Simulation summary

Crystal	Case	Theory	Remark	Bader net atomic charge (NAC) of Zn [e]	sum of the Bader charges of the ligands [e]	Outward movement of the Zn atom [Å]	Length of the shortest bond between Zn and a surface atom [Å]	Number of remaining Zn–surface bonds
fluorinated w-ZnO(10$\bar{1}$0) (11.9 F/nm²)	top Zn atom (originally bonded to 4 F and 1 O) carrying 1 en (en = ethylenediamine), A = 1.34 nm² per surface cell	r2SCAN+rVV10	the surface is metastable, as it has a lower form	1.34	0.32	0.03	1.88	3